Computed values

Q: What does r²SCAN with HSE06's shift give for a-Ta0.43Zr0.43Y0.14O2.145 (remark: a learned potential made the glass)?
A: The computed Tauc band gap is 4.88 eV and the n at 633 nm is 2.139.

Task: estimate the r²SCAN with HSE06's shift result for a-AlMgOxNy (Al:Mg = 61:39, O:N = 53:47) (remark: a learned potential made the glass).
Answer: computed Tauc band gap 3.45 eV and n at 633 nm 1.893

Task: estimate the r²SCAN with HSE06's shift result for a-Hf0.45Al0.3Ta0.25O1.975 (remark: a learned potential made the glass).
Answer: computed Tauc band gap 5.06 eV and n at 633 nm 2.001

Task: estimate the r²SCAN with HSE06's shift result for a-HfScOxNy (Hf:Sc = 67:33, O:N = 77:23) (remark: a learned potential made the glass).
Answer: computed Tauc band gap 3.83 eV and n at 633 nm 2.260

Task: estimate the r²SCAN with HSE06's shift result for a-Si0.54Mg0.28B0.18O1.63 (remark: a learned potential made the glass).
Answer: computed Tauc band gap 6.60 eV and n at 633 nm 1.532

Task: estimate the r²SCAN with HSE06's shift result for a-Al0.65B0.35O1.5 (remark: a learned potential made the glass).
Answer: computed Tauc band gap 6.34 eV and n at 633 nm 1.623

Task: estimate the r²SCAN with HSE06's shift result for a-Al0.66Si0.17Ti0.17O1.67 (remark: a learned potential made the glass).
Answer: computed Tauc band gap 4.52 eV and n at 633 nm 1.766

Task: estimate the r²SCAN with HSE06's shift result for amorphous Si51Ca49 oxynitride with 33% N (remark: a learned potential made the glass).
Answer: computed Tauc band gap 4.89 eV and n at 633 nm 1.794

Task: estimate the r²SCAN with HSE06's shift result for a-La0.77Zr0.23O1.615 (remark: a learned potential made the glass).
Answer: computed Tauc band gap 5.10 eV and n at 633 nm 2.091

Q: What does r²SCAN with HSE06's shift give for a-As35Ge9Se56 (remark: a learned potential made the glass; this method failed a lab check: Tauc gap, between like materials)?
A: The computed Tauc band gap is 1.57 eV.

Task: estimate the r²SCAN with HSE06's shift result for amorphous Si40B30P30 oxide (remark: a learned potential made the glass).
Answer: computed Tauc band gap 7.58 eV and n at 633 nm 1.493

Q: What does r²SCAN with HSE06's shift give for amorphous Ge70Si30 oxide (remark: a learned potential made the glass)?
A: The computed Tauc band gap is 5.24 eV and the n at 633 nm is 1.596.